Simulation summary

Q: What does unimolecular rate theory on CCSD(T)//PBE0-D3(BJ) give for gaseous SiH3F (10 Pa in 100 Pa of N2) (remark: the same calculation in ωB97M-V missed its lab check on main-group rates)?
A: The decadic logarithm of the overall unimolecular decomposition rate by single-step reactions, in s⁻¹, at 100 °C is -26.4, the decadic logarithm of the overall unimolecular decomposition rate by single-step reactions, in s⁻¹, at 200 °C is -18.2, the decadic logarithm of the overall unimolecular decomposition rate by single-step reactions, in s⁻¹, at 300 °C is -12.8, the decadic logarithm of the overall unimolecular decomposition rate by single-step reactions, in s⁻¹, at 400 °C is -9.1 and the T at which k_uni,tot = 0.01 s⁻¹ (one-step decomposition) is 760 °C.

Task: estimate the HSE06-D3(BJ)//r2SCAN+rVV10 result for the etch step (*Si)SiBr3 → *SiBr + SiBr2(g) (SiBr2 leaving; once the site has reacted with 2 HBr) on Br-terminated Si(100)-(2×1), one Br per dimer atom (1.18 nm² cell) (remark: r2SCAN+rVV10 missed its lab check on barriers; includes the strain of a crowded layer).
Answer: energy barrier 1.34 eV and barrier for the reverse step, starting from the adsorbed products 1.09 eV